Calculations on realgar (tetraarsenic tetrasulfide) with evGW0 yield a calculated energy band gap of 2.82 eV. Experiment gives it a band gap of 2.5 eV (realgar).
With HSE06, we obtain for Mg3HgO4 in Pm-3m a calculated energy band gap of 0.16 eV.